r²SCAN run on TiRb2Si6O15 (space group Cc, no. 9) (remark: signs depend on the cell's orientation) finished: SHG tensor component d31 = -0.22 pm/V, SHG tensor component d11 = 0.20 pm/V, SHG tensor component d13 = 0.14 pm/V, SHG tensor component d32 = -0.09 pm/V, SHG tensor component d33 = -0.05 pm/V, SHG tensor component d12 = -0.03 pm/V